Simulation summary

Within r2SCAN on r2SCAN+rVV10 geometries, a surface Mo atom (bonded to O and 10 Mo, and to P of the adsorbate; 1.1 Å below the adsorbate-free surface's top heavy atom) beside intact adsorbed PH3 on Mo(110), with half a layer of O in threefold hollows (2×1) (coverage 0.89 per nm²) is found to have an initial-state Bader charge of Mo (no core hole) of 0.41 e and a Bader atomic charge q(Mo) in the core-hole final state, hole charge counted of -0.05 e. Within B2GP-PLYP-D3(BJ)//ωB97X-D3(BJ), gaseous Ru(Me-amd)⁻ (quintet, anion of: (N,N'-dimethylacetamidinato)ruthenium) (remark: the singlet is spin-contaminated, so the true gap may differ much) is found to have an E(singlet) − E(quintet) of 0.29 eV. A Si atom (bonded to 2 N and 2 C) of intact adsorbed SiMe2(NMe2)2 on bare CoSi2(111), ending in a Si-Co-Si trilayer (coverage 0.91 per nm²) was studied in r2SCAN ΔSCF on r2SCAN+rVV10 geometries (remark: its lab check passed, but had no case like this; the hole is probably overscreened in this small cell), where its binding energy of the Si 2p3/2 photoemission line (zero at the Fermi level, calibrated using one measured line) equals 102.41 eV, its ΔEB(Si 2p3/2) relative to the substrate line equals 3.02 eV and its final-state component of the Si 2p3/2 CLS (referenced to the substrate line) equals 1.40 eV. Within DFT-HSE06, C on Si's site next to S on Si's site in diamond cubic Si (Fd-3m) (charge +1, spin 1/2, about C3v symmetry, nucleus: Si with 4 Si at 2.35 to 2.36 Å, 4.01 Å from the atom with the most spin, mean of 3 alike) (remark: sensitive to the k-mesh; the isotropic part lacks core polarization) is found to have a weakest principal silicon-29 hyperfine coupling of 3.88 MHz, a median-magnitude eigenvalue of A(²⁹Si) of 4.78 MHz and a ²⁹Si HF tensor principal value Aii (largest in magnitude) of 5.23 MHz. The initial uptake of HfCl4 after the inhibitor butanal (100 Pa; a full layer wherever it stays) on clean (0001) surface of ruthenium in comparison with amorphous SiO2 bearing 4.1 OH per square nanometer (precursor at 10 Pa) was studied in transition-state theory on r2SCAN+rVV10 (no better than guessing on published processes) (remark: this method missed its lab check on sticking probabilities; first steps on ideal surfaces, not a film's selectivity; one patch of a glass that a learned potential made; the slab has a lower form; this approach missed its lab check on selectivity; uptake on Ru(0001) is rough), where its log10 of the relative uptake rate on Ru(0001) versus SiO2 at 150 °C equals -2.6, its log10 of the relative uptake rate on Ru(0001) versus SiO2 at 250 °C equals -3.0 and its log10 of the relative uptake rate on Ru(0001) versus SiO2 at 350 °C equals -3.2. V_OH defect (one H inside an O vacancy) in a-In-Ga-Zn-O with In:Ga:Zn = 1:1:2 was studied in HSE06 (relaxed in HSE06) (remark: a learned potential made the glass; not checked against measurements), where its inter-site standard deviation of the lowest single-step barrier, metal-bound H to hydroxyl, charge +1 equals 0.32 eV and its standard deviation of the minimum single-jump activation energy across sites (H hopping among metals, charge +1) equals 0.74 eV. Within HSE06 on r2SCAN geometries, a Ga atom (bonded to 5 O; to 4 O without the defect; 3.42 Å from the defect) at an O vacancy holding one H (charge +1; as H on metal; the missing O was bonded to 3 Ga; nearest metals Ga at 1.8 Å, Ga at 2.0 Å, Ga at 2.3 Å, Ga at 3.1 Å and Ga at 3.2 Å) in Ga2O3 in the amorphous phase (remark: such values missed their lab check; a learned potential made the glass; the sign means little, as η is near 1) is found to have a quadrupole interaction constant C_Q of the ⁷¹Ga nucleus of -11.9 MHz. The reaction [C2H3O2]* + Mo(cht)(CO)3 → [C2H3O2]Mo(cht)(CO)2* + CO (Mo(cht)(CO)3 = tricarbonyl(cycloheptatriene)molybdenum) at a full inhibitor layer of acetic acid (bound by AcOH → C2H3O2* + ½ H2; 7.4 per nm²), less one molecule per cell, on bare (110) face of tungsten (1.48 nm² cell, gas at 10 Pa) was studied in transition-state theory on optB88-vdW//r2SCAN+rVV10 (remark: not checked against measurements; a lower path may exist; from a constrained structure, not a true saddle; with estimated vibrations), where its base-10 logarithm of the per-site net rate in s⁻¹ at 150 °C, assuming no competing reactions equals -22.4, its base-10 logarithm of the per-site net rate in s⁻¹ at 250 °C, assuming no competing reactions equals -19.1 and its base-10 logarithm of the per-site net rate in s⁻¹ at 350 °C, assuming no competing reactions equals -16.7. Within HSE06 ΔSCF on r2SCAN geometries, a Ga atom (neighbours O at 1.92, 1.93, 2.03 and 2.15 Å; H at 1.59 Å; nearest metal Zn at 2.95 Å; 1.59 Å from the defect) at an O vacancy holding two H (charge 0; as two H on metals; the missing O was bonded to 2 Ga and 1 Zn; nearest metals Ga at 1.9 Å, Zn at 2.1 Å, Ga at 2.2 Å, In at 3.4 Å and Ga at 3.7 Å) in low-density amorphous InGaZnO4 (5.24 g/cm³) (remark: not checked against measurements; a learned potential made the glass) is found to have a Ga 2p core-level binding energy shift relative to the Ga average in the defect-free film of 0.28 eV. A free-standing 0.67 nm thick (111) film of Ir (Fm-3m) (3 atomic layers, with 7.8 O atoms/nm² adsorbed in an ordered layer on the top face, 300 K, current along [10-1]) was studied in PBEsol + non-self-consistent spin-orbit coupling on rescaled r2SCAN geometries (remark: not checked against measurements; functionals differ widely on its moments), where its ballistic conductance per unit width for a Fermi level shift of -0.2 eV equals 11.8 G₀/nm, its ballistic conductance per unit width for a Fermi level shift of -0.1 eV equals 12.0 G₀/nm, its ballistic conductance per unit width for a Fermi level shift of +0.1 eV equals 11.7 G₀/nm and its ballistic conductance per unit width for a Fermi level shift of +0.2 eV equals 10.4 G₀/nm. gaseous Fe(CO)2(NO) (name: dicarbonyl(nitrosyl)iron) was studied in r2SCAN-D4//ωB97X-D3(BJ) (remark: not checked against measurements; a ground state's spin is unsure; not a one-electron transition, so may not be a spectrum's first strong band), where its vertical detachment energy of the anion equals 2.15 eV. MoCl5/α-cristobalite SiO2(101), surface groups: 2.4 OSiMe3 nm⁻² + 2.4 OH nm⁻² (coverage 0.61 per nm², intact) was studied in HSE06-D3//r2SCAN+rVV10 (remark: not checked against measurements; distant slab atoms move, so it may depend on the cell's size; one of several forms of this termination), where its adsorption energy (negative if bound) equals -0.91 eV.